DFT results

| Compound | Space group | Case | Method | Outer atoms move out from slab middle (Y) [Å] |
|---|---|---|---|---|
| Y<sub>3</sub>SiS<sub>2</sub> | Immm, orthorhombic | (011) surface plane, terminated by a half-occupied layer of Y, with S, Y and Si beneath | DFT (r2SCAN) | -0.32 |